{"compound": "SrAgO2", "space_group": "C2/m", "system": "-1.2% uniaxial strain along [001]", "method": "PBEsol", "remark": "without LO-TO splitting", "highest optical phonon frequency at Γ [cm^-1]": 529}